Task: estimate the r2SCAN result for interstitial-type H defect near the boundary of non-crystalline Hf₀.₅Zr₀.₅O₂ on non-crystalline SiO₂ (4.5 Å from interface 1 in a-Hf₀.₅Zr₀.₅O₂, bonded to 1 O for q = +2 and to 1 Hf + 1 Zr for q = -2) (remark: one site in one model; the H stays a proton, with its electrons on the stack's own atoms; the same calculation in HSE06 missed its lab check).
Answer: effective Hubbard correlation energy U of the defect at charge +1 4.82 eV

Task: estimate the r2SCAN result for an O vacancy near the interfaces of HfO₂ over SiO₂ on Si(001) (in a-HfO₂, 2.7 Å from interface 2, the first SiO₂–HfO₂ interface, 3-fold Hf-coordinated site) (remark: one site in one model; a lower structure may be missing; the same calculation in HSE06 missed its lab check).
Answer: effective Hubbard correlation energy U of the defect at charge +1 0.19 eV

Task: estimate the HSE06 (relaxed in HSE06) result for nitrogen substituting for oxygen in amorphous indium zinc oxide with In:Zn = 5:1 (on O site, pre-defect bond distances to Zn/In/In = 1.90/2.09/2.22 Å) (remark: a learned potential made the glass; not checked against measurements, and a related check on crystals missed; one site in one model).
Answer: defect correlation energy U_eff 0.16 eV

Q: What does TASK give for interstitial-type H defect near the boundary of non-crystalline HfO₂ on non-crystalline InGaZn₄O₇ (on the a-InGaZn₄O₇ side, 6.4 Å from interface 2, bonds: 1 O at charge +1, 1 Ga at charge -1) (remark: one site in one model; the same calculation in HSE06 missed its lab check)?
A: The effective Hubbard correlation energy U of the defect at charge 0 is -4.22 eV.

Q: What does HISS give for an O vacancy near the interface of amorphous SiO2 on amorphous InGaZnO4 (1.5 Å into the amorphous SiO2 from interface 2, at a site bonded to 2 Si) (remark: one site in one model; includes a wider rearrangement of the stack; the carrier is trapped on other atoms nearby; a lower state of another sort isn't counted; not converged with the cell's size; the same calculation in HSE06 missed its lab check)?
A: The effective Hubbard correlation energy U of the defect at charge +1 is -1.85 eV.

Task: estimate the HSE06 result for one N atom replacing one O atom in a-InGaZnO₄ (host O site with Ga/In/Zn/Zn neighbours originally at 1.86/2.17/2.18/2.19 Å) (remark: a learned potential made the glass; not checked against measurements, and a related check on crystals missed; a single hole may be bound too weakly; one site in one model).
Answer: defect correlation energy U_eff -0.28 eV

Q: What does TASK give for an O vacancy near the interface of Al2O3 on cation-terminated In0.5Ga0.5As(001) (0.8 Å into the amorphous Al2O3 from interface 2, the lower cation-terminated (001) face of In0.5Ga0.5As against Al2O3, at a site bonded to 1 Al + 1 Ga + 1 In) (remark: one site in one model; includes a wider rearrangement of the stack; a lower structure may be missing; the same calculation in HSE06 missed its lab check)?
A: The effective Hubbard correlation energy U of the defect at charge +1 is -0.54 eV.

Q: What does r2SCAN give for an interstitial O2 molecule in amorphous In-Ga oxide (In:Ga = 1:1) (at a site beside a void where it rests at charge 0 as a triplet O2 molecule, with O bonded to no metal, and O bonded to no metal) (remark: a learned potential made the glass; not checked against measurements, and a related check on crystals missed; one site in one model)?
A: The defect correlation energy U_eff is 0.15 eV.

Task: estimate the TASK result for a near-interface O vacancy in SiO₂/Si₃N₄ (site in the amorphous SiO₂ film, 5.1 Å off interface 1, CN = 2 (Si)) (remark: one site in one model; includes a wider rearrangement of the stack; not converged with the cell's size; the same calculation in HSE06 missed its lab check).
Answer: effective Hubbard correlation energy U of the defect at charge +1 0.17 eV

Task: estimate the HISS result for an ordinary bond between two Si atoms near the SiO₂/Si(001) boundary in model 3 (1.6 Å deep in the Si from interface 1, site with 1 O and 3 Si bonds) (remark: one site in one model; the same calculation in HSE06 missed its lab check).
Answer: effective Hubbard correlation energy U of the defect at charge +1 -0.89 eV

Task: estimate the HSE06 result for an O vacancy near the interface of amorphous Al2O3 on amorphous InGaZnO4 (2.0 Å into the amorphous Al2O3 from interface 2, at a site bonded to 2 Al) (remark: one site in one model; not converged with the cell's size; a lower structure may be missing; this method missed its lab check).
Answer: effective Hubbard correlation energy U of the defect at charge +1 -1.95 eV

Task: estimate the HSE06 result for a missing O atom near the interface of SiO₂ with 4H-SiC(11-20) (site in the amorphous SiO₂ film, 1.7 Å off interface 2, CN = 2 (Si)) (remark: one site in one model; the defect moves or rebonds away from this site; this method missed its lab check).
Answer: effective Hubbard correlation energy U of the defect at charge +1 -0.10 eV and effective Hubbard correlation energy U of the defect at charge 0 2.41 eV